Crystal, Space group, Case, Method, Shortest bond length of F at the dislocation core in the -1 charge state [angstrom], "net atomic charge of F at the dislocation core from Löwdin population analysis, charge state -1 [e]", "Distance from the dislocation core center to the most stable site, q = -1 [angstrom]", "Excess Voronoi volume, in the undecorated dislocation core, of the lowest-energy site for defect charge -1 [%]"
AlP, "F-43m, no. 216", "F_i at the P-terminated core of the 30° Shockley partial, Burgers vector 1/6⟨112⟩, line along ⟨110⟩, glide plane (111), core structure: glide set, with its core atoms paired along the line, one defect per 15.5 Å of line", r2SCAN, 1.77, -0.55, 0.1, 4.3